F-terminated α-Al2O3(0001) (15.3 F/nm²), ligand transfer F* + SiCl4 → Cl* + SiFCl3, which hands Cl to a top Al atom (originally bonded to 3 O and 3 F; already with 1 Cl in place of as many F), periodic surface cell, 1.37 nm² in area by ωB97M-V//r2SCAN+rVV10 (remark: not checked against measurements; a surface atom is also pulled from its site) -> reaction energy before product desorption, relative to the separated reactants 1.49 eV
surface reaction TiI4* + AlH3* → AlH3I* + TiI3* on the Al-terminated γ-TiAl(110) surface by RPBE//rev-vdW-DF2 (remark: this method puts whole depositions too far uphill; may include the slab's own magnetism; an adsorbed state has a lower form, perhaps behind a barrier; a bond is so stretched that an adsorbate may be little more than its pieces) -> ΔE of reaction with adsorbates at infinite separation -1.60 eV
reaction CH3CH2OH* + O* → CH3CH2O* + OH* on the Mo(110) surface by RPBE//rev-vdW-DF2 (remark: not checked against measurements) -> ΔE of reaction with adsorbates at infinite separation -0.30 eV
the reaction Ti(N(CH3)2)(Cp)* → Ti(N(CH3)2)* + (Cp)* on Si-terminated TiSi(210) (axes b < c < a) by optB88-vdW//rev-vdW-DF2 (remark: this method puts whole depositions too far uphill) -> ΔE of reaction with adsorbates at infinite separation 1.38 eV
clean TiN(100) surface, reaction C4H12NSi* + H2O → C4H13NOSi + H* at a full inhibitor layer of bis(dimethylamino)dimethylsilane (bound by SiMe2(NMe2)2 → SiC4H12N* + C2H6N*; 1.1 per nm²), 1.78 nm² of surface per supercell by optB88-vdW//r2SCAN+rVV10 (remark: r2SCAN+rVV10 missed its lab check on layers' densities and losses) -> ΔE_rxn (separated reactants → separated products) 1.06 eV
bare C54-TiSi2(001), reaction Ru(tmm)(CO)3 → Ru(tmm)(CO)2* + CO* (Ru(tmm)(CO)3 = tricarbonyl(trimethylenemethane)ruthenium) at a full inhibitor layer of aniline (bound by aniline → C6H6N* + H*; 4.5 per nm²), less one molecule per cell,, 1.57 nm² cell by optB88-vdW//r2SCAN+rVV10 (remark: not checked against measurements; a spectator ligand has slipped on or left its metal; other bonds change too; the inhibitors move aside, over an unknown barrier; the slab has a lower form) -> adsorbed-product state energy with respect to the isolated reactants 0.47 eV
amorphous TiO2 with 4.1 OH/nm², reaction [C6H5N]H* + Ru(EtCp)2 → [C6H5N]Ru(EtCp)* + EtCpH (Ru(EtCp)2 = bis(ethylcyclopentadienyl)ruthenium) at a full inhibitor layer of aniline (bound by aniline + OH* → C6H6N* + H2O; 2.7 per nm²), 1.46 nm² of surface per supercell by optB88-vdW//r2SCAN+rVV10 (remark: not checked against measurements; one patch of a glass that a learned potential made; the separated products may be too high) -> ΔE_rxn (separated reactants → separated products) 1.02 eV
Cu native-oxide surrogate, Cu2O(100) with 5.6 bridging OH per square nanometer, reaction Ru(EtCp)2 → C14H17Ru* + H* (by C-H scission, and then H2O leaves to the gas; Ru(EtCp)2 = bis(ethylcyclopentadienyl)ruthenium) at a full inhibitor layer of (dimethylamino)trimethylsilane (bound by SiMe3(NMe2) + H* → SiC3H9* + C2H7N; 2.8 per nm²), 1.43 nm² of surface per supercell by rev-vdW-DF2//r2SCAN+rVV10 (remark: not checked against measurements; a surface atom is drawn up, over an unknown barrier) -> adsorbed-product state energy with respect to the isolated reactants 1.74 eV, ΔE_rxn (separated reactants → separated products) 2.99 eV
clean (110) surface of tungsten, reaction Hf(OiPr)4 → C12H27HfO4* + H* (by C-H scission; Hf(OiPr)4 = tetraisopropoxohafnium) at a full inhibitor layer of butanethiol (bound by BuSH → C4H9* + S* + ½ H2; 2.7 per nm²), less one molecule per cell,, 1.48 nm² of surface per supercell by rev-vdW-DF2//r2SCAN+rVV10 (remark: not checked against measurements; no path to this product was searched; the inhibitors move aside, over an unknown barrier) -> adsorbed-product state energy with respect to the isolated reactants -1.88 eV
bare Pt(111), reaction Si(nPr)(OMe)3 → C6H15O3Si* + H* (by C-H scission; Si(nPr)(OMe)3 = trimethoxy(propyl)silane), 1.07 nm² cell by RPBE//r2SCAN+rVV10 (remark: not checked against measurements; its electronic state is in doubt) -> reaction energy to the adsorbed products relative to the separated reactants (annealed surface) 1.08 eV
the reaction cyclo[CCCHCHCHCH]* → CHCHCHCHCC* on Mo/N-terminated β-Mo2N(001) by RPBE//rev-vdW-DF2 (remark: not checked against measurements) -> ΔE of reaction with adsorbates at infinite separation 0.61 eV
the reaction SiF3CH3* → SiF2CH3* + F* on Si-terminated tetragonal WSi2(112) by r2SCAN+rVV10//rev-vdW-DF2 (remark: not checked against measurements) -> ΔE of reaction with adsorbates at infinite separation -0.93 eV
Si22C22O33H66 supercell representing low-k OSG (SiCOH) with one terminal methyl per Si, reaction Si-O + HBr → Si-Br + H-O of one molecule with one Si-O bond, scissile bond 1.65 Å, one site picked for low product energy, Si reaction center bound to 3 O and 1 C, departing O bound to 2 Si at 128° from the scissile bond by r2SCAN on r2SCAN+rVV10 geometries (remark: the same calculation in r2SCAN+rVV10 missed its lab check on reaction energies; the glass is a bond-switching model) -> Δ_rE relative to the infinitely separated molecule and glass, negative if exoergic -0.02 eV
the reaction CHCCHCCHCHO* + O* → CHCCHCCHCO* + OH* on Ru(0001) by RPBE//rev-vdW-DF2 (remark: not checked against measurements) -> ΔE of reaction with adsorbates at infinite separation 0.23 eV
the reaction Al(C2H5)3F* + IrF5* → Al(C2H5)2F* + Ir(C2H5)F5* on Al/Ir-terminated IrAl(110) by r2SCAN+rVV10//rev-vdW-DF2 (remark: this method puts whole depositions too far uphill; a bond is so stretched that an adsorbate may be little more than its pieces) -> ΔE of reaction with adsorbates at infinite separation 0.28 eV
CH3NH(a) → CH3(a) + NH(a) at the Al-terminated Al3Ta(110) surface by optB88-vdW//rev-vdW-DF2 (remark: not checked against measurements) -> ΔE of reaction with adsorbates at infinite separation -0.37 eV
amorphous SiO2 with 4.1 OH/nm², reaction [C4H10O2Si]H* + Ru(EtCp)2 → [C4H10O2Si]Ru(EtCp)* + EtCpH (Ru(EtCp)2 = bis(ethylcyclopentadienyl)ruthenium) at a full inhibitor layer of butyltrihydroxysilane (bound by Si(nBu)(OH)3 + H* → SiC4H11O2* + H2O; 2.8 per nm²), less one molecule per cell,, 1.45 nm² of surface per supercell by r2SCAN+rVV10 (remark: not checked against measurements; one patch of a glass that a learned potential made; the slab has a lower form) -> adsorbed-product state energy with respect to the isolated reactants 0.09 eV
OCCHCO* → CHCO* + CO* on Co(0001) by RPBE//rev-vdW-DF2 (remark: not checked against measurements) -> ΔE of reaction with adsorbates at infinite separation -0.91 eV
the reaction TiF2* → TiF* + F* on Al-terminated Al3Ti(110) by RPBE//rev-vdW-DF2 (remark: this method puts whole depositions too far uphill) -> ΔE of reaction with adsorbates at infinite separation 0.44 eV
reaction TaCp(CO)4* → Ta(CO)4* + (Cp)* on Si-terminated TaSi2(10-12) by RPBE//rev-vdW-DF2 (remark: this method puts whole depositions too far uphill; the surface itself rearranges) -> ΔE of reaction with adsorbates at infinite separation -0.90 eV
the reaction CCN* → C2* + N* on Ir(111) by r2SCAN+rVV10//rev-vdW-DF2 (remark: not checked against measurements) -> ΔE of reaction with adsorbates at infinite separation 0.36 eV
H-free a-SiO_xC_y with 9 at.% C (cell composition Si42C10O64), reaction Si-C + HF → Si-F + H-C of one molecule with one Si-C bond, local environment of one typical 1.89 Å bond: 3 O and 1 C around the attacked Si, 4 Si around the leaving C, whose remaining bonds make 107°, 114° and 117° with that bond by r2SCAN+rVV10 (remark: this method missed its lab check on reaction energies; the glass is a bond-switching model) -> Δ_rE relative to the infinitely separated molecule and glass, negative if exoergic 0.25 eV
amorphous SiCN:H with a hydrogen content of 39 at.% (simulation cell Si₃₆N₂₂C₂₈H₅₄), reaction Si-C + CH3OH → Si-OCH3 + H-C of one molecule with one Si-C bond, scission of a representative 1.89 Å bond, with 3 N and 1 C around the attacked silicon and 2 H and 2 Si around the leaving carbon, whose other bonds lie 107°, 110° and 115° from it by PBE0-D3(BJ) on r2SCAN+rVV10 geometries (remark: the same calculation in r2SCAN+rVV10 missed its lab check on reaction energies; the glass is a bond-switching model) -> Δ_rE relative to the infinitely separated molecule and glass, negative if exoergic 0.29 eV
clean (111) surface of copper, reaction Hf(NMe2)4 → Hf(NMe2)3* + NMe2* (Hf(NMe2)4 = tetrakis(dimethylamido)hafnium) at a full inhibitor layer of diethyl sulfide (bound by Et2S → C4H9S* + ½ H2; 2.7 per nm²), less one molecule per cell,, 1.48 nm² of surface per supercell by r2SCAN+rVV10 (remark: not checked against measurements; the inhibitors move aside, over an unknown barrier) -> adsorbed-product state energy with respect to the isolated reactants -0.39 eV
amorphous HfO2 with 6.7 OH/nm², reaction [C6H5S]* + HfCp(NMe2)3 → NMe2* + [C6H5S]Hf(C5H5)(NMe2)2 (HfCp(NMe2)3 = (cyclopentadienyl)tris(dimethylamido)hafnium) at a full inhibitor layer of benzenethiol (bound by PhSH + OH* → C6H5S* + H2O; 4.2 per nm²), less one molecule per cell,, 1.19 nm² of surface per supercell by rev-vdW-DF2//r2SCAN+rVV10 (remark: not checked against measurements; one patch of a glass that a learned potential made) -> adsorbed-product state energy with respect to the isolated reactants -0.55 eV, ΔE_rxn (separated reactants → separated products) -0.06 eV
hydrogenated amorphous silicon carbide (SiC:H) with 42% H (modelled as Si40C44H60), reaction Si-H + H2 → Si-H + H2 of one molecule with one Si-H bond, at one 1.5 Å bond picked for a low product, with the attacked Si bonded to 1 H and 3 C, and the leaving H to 1 Si by rev-vdW-DF2 on r2SCAN+rVV10 geometries (remark: the same calculation in r2SCAN+rVV10 missed its lab check on reaction energies; the glass is a bond-switching model; an exchange, so it measures only a rearrangement of the glass) -> E(reacted glass) + E(gas-phase by-product) − E(pristine glass) − E(gas-phase reactant) 0.00 eV
splitting of SiBr2N(CH3)2* into N(CH3)2* and SiBr2* on the tetragonal MoSi2(112) surface with silicon as the outermost layer by RPBE//rev-vdW-DF2 (remark: not checked against measurements) -> ΔE of reaction with adsorbates at infinite separation -0.23 eV
NH2* + O* → NH* + OH* on CoSi(100) (Co/Si termination) by optB88-vdW//rev-vdW-DF2 (remark: not checked against measurements) -> ΔE of reaction with adsorbates at infinite separation 0.44 eV
reaction Rh(acac)(CO)2* → Rh(acac)(CO)* + CO* on Rh(111), acac: acetylacetonate by RPBE//rev-vdW-DF2 (remark: this method puts whole depositions too far uphill) -> ΔE of reaction with adsorbates at infinite separation -0.17 eV
bond-breaking step that turns adsorbed AlH(CH3)I into adsorbed Al(CH3)I plus hydrogen adatom on Al/Sc-terminated Al3Sc(111) by rev-vdW-DF2 (remark: this method puts whole depositions too far uphill) -> ΔE of reaction with adsorbates at infinite separation -0.34 eV
amorphous LaAlO3, reaction La-O + NH3 → La-NH2 + H-O of one molecule with one La-O bond, at one 2.28 Å bond picked for a low transition state, with the attacked La bonded to 6 O, and the leaving O to 3 La at angles of 103° and 114° to the bond by r2SCAN+rVV10 (remark: this method missed its lab check on reaction energies; a learned potential made the glass; other bonds change too; the search is unsure in glasses with a metal; the attacked bond doesn't fully break) -> Δ_rE relative to the infinitely separated molecule and glass, negative if exoergic -0.49 eV
the reaction SiCl2N(C(CH3)(NCH3))(CH3)* → Me-amd* + SiCl2* on Si-terminated NiSi2(111), Me-amd: N,N'-dimethylacetamidinate by r2SCAN+rVV10//rev-vdW-DF2 (remark: not checked against measurements) -> ΔE of reaction with adsorbates at infinite separation 0.23 eV